Calculated properties

Q: What does r2SCANh give for InGaAl4N2P4 [Cm]?
A: The energy of mixing from InAl2NP2 and GaAl2NP2 in the Imm2 structure is 0.762 meV/atom.